Simulation summary

compound & system & method & computed smallest direct gap [eV] \\
\hline
2H delafossite copper(I) aluminate & under an applied pressure of 4 GPa & DFT-HSE06 & 4.079 \\